DFT results

crystal  system  method  remark  result
Si(nPr)Cl3 adsorbed on amorphous SiO2 with 4.1 F per nm²  intact molecule, surface coverage 0.69 nm^-2  rev-vdW-DF2//r2SCAN+rVV10  not checked against measurements; one small patch, and a learned potential made the glass; the surface is metastable, as it has a lower form  E_slab+ads − E_slab − E_ads,free -0.53 eV
adsorbed NH3 on a bare monoclinic WO3 (001) surface  intact molecule, surface coverage 0.92 nm^-2  ωB97M-V//r2SCAN+rVV10  -  E_slab+ads − E_slab − E_ads,free -1.53 eV
SiMe3(NEt2) adsorbed on bare TiN(100)  intact molecule, surface coverage 0.86 nm^-2  vdW-DF2  the same calculation in r2SCAN+rVV10 missed its lab check  E_slab+ads − E_slab − E_ads,free -0.65 eV
aniline adsorbed on amorphous Si3N4 with 4.3 NH2 and 4.3 NH per nm²  intact molecule, surface coverage 0.86 nm^-2  CCSD(T)-corrected RPA+rSE//r2SCAN+rVV10  not checked against measurements; one small patch, and a learned potential made the glass; the surface is metastable, as it has a lower form  E_slab+ads − E_slab − E_ads,free -0.80 eV
InCp adsorbed on bare Cu(111)  intact molecule, surface coverage 1.14 nm^-2  rev-vdW-DF2  the same calculation in r2SCAN+rVV10 missed its lab check  E_slab+ads − E_slab − E_ads,free -1.12 eV
chd adsorbed on Mo/N-terminated β-Mo2N(001)  chd: 1,3-cyclohexadiene  r2SCAN+rVV10//rev-vdW-DF2  the same calculation in rev-vdW-DF2 missed its lab check  chemisorption or physisorption energy (negative if bound) -3.02 eV; formation energy relative to CH4(g) and H2(g) 4.38 eV
O2 on Si-terminated tetragonal MoSi2(112)  -  optB88-vdW//rev-vdW-DF2  the same calculation in rev-vdW-DF2 missed its lab check; the surface itself rearranges; some starts fell apart, so it may be short-lived  chemisorption or physisorption energy (negative if bound) -2.50 eV; formation energy relative to H2O(g) and H2(g) 2.27 eV
SiMe3Cl adsorbed on Co(0001), with a full layer of H in fcc hollows  intact molecule, surface coverage 1.19 nm^-2  vdW-DF2  not checked against measurements  E_slab+ads − E_slab − E_ads,free -0.37 eV
BuSH adsorbed on fluorinated monoclinic HfO2(-111), with 18.3 F per nm²  intact molecule, surface coverage 0.76 nm^-2  r2SCAN+rVV10  not checked against measurements; the surface is metastable, as it has a lower form; a bond of the surface opens  E_slab+ads − E_slab − E_ads,free -1.04 eV
adsorption of Ir(acac)3 on hydroxylated α-Al2O3(0001) carrying 15.3 bridging OH per nm²  intact molecule, surface coverage 0.73 nm^-2  rev-vdW-DF2//r2SCAN+rVV10  not checked against measurements  E_slab+ads − E_slab − E_ads,free -0.75 eV
TiCl4 adsorbed on hydroxylated wurtzite ZnO(10-10), with 3.0 terminal OH, 3.0 bridging OH and 3.0 H2O per nm²  intact molecule, surface coverage 0.75 nm^-2  RPA+rSE@PBEsol//r2SCAN+rVV10  not checked against measurements; partly dissociated, with a bond stretched by over 18%; a bond of the surface opens  E_slab+ads − E_slab − E_ads,free -1.86 eV
SiH2Cl2 on hydroxylated hexagonal La2O3(0001) at 10.0 OH nm⁻²  intact molecule, surface coverage 0.83 nm^-2  rev-vdW-DF2//r2SCAN+rVV10  not checked against measurements; partly dissociated, with a bond stretched by over 18%; one of several forms of this termination; the surface is metastable, as it has a lower form; at best metastable, as a reacted form is lower in r2SCAN+rVV10; a bond of the surface opens  E_slab+ads − E_slab − E_ads,free -1.82 eV
SiF4/Mo(111) adsorption system  -  rev-vdW-DF2  this method missed its lab check  chemisorption or physisorption energy (negative if bound) -0.32 eV; E_f [HF(g)/SiH4(g)/H2(g) reference] -5.47 eV
SiHCl3 adsorbed on single-layer MoS2 without a substrate  intact molecule, surface coverage 0.72 nm^-2  HSE06-D3//r2SCAN+rVV10  not checked against measurements  E_slab+ads − E_slab − E_ads,free -0.59 eV
adsorbed MoO2Cl2 on a bare monoclinic ZrO2 (-111) surface  intact molecule, surface coverage 0.75 nm^-2  rev-vdW-DF2//r2SCAN+rVV10  not checked against measurements; at best metastable, as a reacted form is lower in r2SCAN+rVV10  E_slab+ads − E_slab − E_ads,free -2.47 eV
AlCl3 on AlN(0001) terminated by a 3:1 mix of OH and H2O on the top Al atoms  intact molecule, surface coverage 1.00 nm^-2  ωB97M-V//r2SCAN+rVV10  not checked against measurements; the slab has an unscreened polarization field; counts from the monomer, though the vapour can be largely dimers; the surface is metastable, as it has a lower form; a bond of the surface opens  E_slab+ads − E_slab − E_ads,free -2.90 eV
SiH4 on mono-Cl-terminated Si(100)-(2×1), both dimer atoms carrying one Cl each  intact molecule, surface coverage 0.85 nm^-2  rev-vdW-DF2//r2SCAN+rVV10  not checked against measurements  E_slab+ads − E_slab − E_ads,free -0.13 eV
dicobalt hexacarbonyl tert-butylacetylene adsorbed on bare bixbyite Y2O3(111)  coverage 0.52 per nm², intact  HSE06-D3//r2SCAN+rVV10  not checked against measurements  E_slab+ads − E_slab − E_ads,free -3.08 eV
HfCl4 adsorbed on fluorinated anatase TiO2(101), with 5.2 terminal F and 5.2 bridging F per nm²  intact molecule, surface coverage 0.86 nm^-2  rev-vdW-DF2//r2SCAN+rVV10  not checked against measurements  E_slab+ads − E_slab − E_ads,free -0.35 eV
Sn(NMe2)4 adsorbed on bare NiSi(010), in the setting Pnma, whose b is the shortest axis  intact molecule, surface coverage 0.44 nm^-2  vdW-DF2  not checked against measurements; the thin slab distorts; the surface is metastable, as it has a lower form; at best metastable, as a reacted form is lower in r2SCAN+rVV10  E_slab+ads − E_slab − E_ads,free -1.26 eV
AlCl3 on mono-H-terminated Ge(100)-(2×1), both dimer atoms carrying one H each  intact molecule, surface coverage 0.78 nm^-2  r2SCAN+rVV10  not checked against measurements; counts from the monomer, though the vapour can be largely dimers  E_slab+ads − E_slab − E_ads,free -0.87 eV
SiHCl3 adsorbed on the chlorine-terminated Si0.5Ge0.5(100) surface with a (2×1) dimer reconstruction and a single Cl on each dimer atom  intact molecule, surface coverage 0.82 nm^-2  rev-vdW-DF2//r2SCAN+rVV10  not checked against measurements; one random arrangement of the alloy  E_slab+ads − E_slab − E_ads,free -0.25 eV
C2H6 on a distorted clean cubic TaN(100) surface  intact molecule, surface coverage 0.65 nm^-2  vdW-DF2  the same calculation in r2SCAN+rVV10 missed its lab check; the thin slab distorts; the surface is metastable, as it has a lower form  E_slab+ads − E_slab − E_ads,free -0.23 eV
SF6 adsorbed on the clean InP(110) surface  intact molecule, surface coverage 0.68 nm^-2  r2SCAN+rVV10  this method missed its lab check; at best metastable, as a reacted form is lower in r2SCAN+rVV10  E_slab+ads − E_slab − E_ads,free -0.31 eV